First-principles data

compound; space group; system; method; remark; E_surf [J/m²]; lab value
fluorite-type SrCl2 (111); -; 12.0-Å-thick slab; PBE+D4; -; 0.27; -
HfTi2N3; Immm; (010) surface, 4.4 Å film; PET-OMAD-S (machine-learned potential); -; 1.42; -
rutile-type SiO2 (001); -; 8.1-Å-thick slab; r2SCAN meta-GGA; doubtful: it includes the strain energy of another functional's geometry; 2.75; SiO2 (phase not stated): mean surface energy = 0.287 J/m²
InSc2YN4 (100); I4/mmm, tetragonal; 4.6-Å-thick slab; DFT (PBEsol); -; 0.98; -
Cd2SSe (110); P4/mmm, tetragonal; 11.1-Å-thick slab; DFT-LDA; -; 0.42; -
Mo2WNb2 (10-11); R-3m, rhombohedral; 11.3-Å-thick slab; DFT-LDA; doubtful: it includes the strain energy of another functional's geometry; 3.59; -
HgCd2S2Se; P3m1; (11-20) surface, 8.4 Å film; DFT (PBEsol); -; 0.32; -
Pd (110); -; 5.5-Å-thick slab; DFT-LDA; -; 2.36; Pd (fcc, Fm-3m): mean surface energy = 2.1 J/m²
NbTaAsP (11-20); P3m1, trigonal; 6.7-Å-thick slab; DFT (PBE); -; 2.13; -
ZnCd3S2Se2 (010); Cm, monoclinic; 4.2-Å-thick slab; CHGNet 0.3.0 (machine-learned potential); -; 0.16; -
TiHf2N3 (001); Immm, orthorhombic; 18.7-Å-thick slab; DFT (PBEsol); -; 3.13; -
PbGeO3 (001); C2/m, monoclinic; 20.1-Å-thick slab; r2SCAN+rVV10; doubtful: it includes the strain energy of another functional's geometry; 0.54; -
Al3Cu2 (001); Immm, orthorhombic; 13.9-Å-thick slab; DFT (PBEsol); -; 1.01; -
WGeSi (110); I4mm, tetragonal; 4.6-Å-thick slab; PET-MAD-S 1.6 (machine-learned potential); -; 1.90; -
MoW2Si6 (001); C222, orthorhombic; 13.2-Å-thick slab; DFT (PBE); doubtful: it includes the strain energy of another functional's geometry; 2.00; -
AlSc4N5 (100); C2/m, monoclinic; 4.5-Å-thick slab; DFT-LDA; doubtful: it includes the strain energy of another functional's geometry; 3.72; -
Mo2Ti2CN (100); I-4m2, tetragonal; 8.4-Å-thick slab; r2SCAN+rVV10; doubtful: it includes the strain energy of another functional's geometry; 2.26; -
PtSeTe (11-20); P3m1, trigonal; 11.8-Å-thick slab; DFT (PBE); doubtful: it includes the strain energy of another functional's geometry; 0.81; -
TiGe2; Immm; (010) surface, 5.3 Å film; DFT (PBE); doubtful: it includes the strain energy of another functional's geometry; 1.33; -
ZnSrPF (100); P4/nmm, tetragonal; 8.1-Å-thick slab; vdW-DF2; doubtful: it includes the strain energy of another functional's geometry; 0.87; -
ZnMgTe2 (11-20); R3m, rhombohedral; 6.6-Å-thick slab; PW91; doubtful: it includes the strain energy of another functional's geometry; 0.29; -
AuSrSi3 (100); I4mm, tetragonal; 6.7-Å-thick slab; r2SCAN meta-GGA; doubtful: it includes the strain energy of another functional's geometry; 0.82; -
Al2Ti4CN (10-10); P-3m1, trigonal; 13.0-Å-thick slab; SevenNet-l3i5 (machine-learned potential); -; 1.99; -
GaSe (11-20); P6_3/mmc, hexagonal; 9.6-Å-thick slab; DFT (PBE); -; 0.33; -